Calculated properties

Within r²SCAN, LaCoPoO6 (P312) is found to have a total (electronic + ionic) dielectric constant of 15.5. Mg2ZrS3O (Cm) was studied in r²SCAN, where its total (electronic + ionic) dielectric constant equals 13.0. Within GGA-PBEsol, Ca6SeTe2S3 (C2) is found to have a total (electronic + ionic) dielectric constant of 14.0. In the lab, unstrained ZnS (phase not stated) shows a static permittivity of 8.3 (300 K). Within r²SCAN, ZnS (R3m) (at the lattice parameters of ZnSe) is found to have a total (electronic + ionic) dielectric constant of 11.1.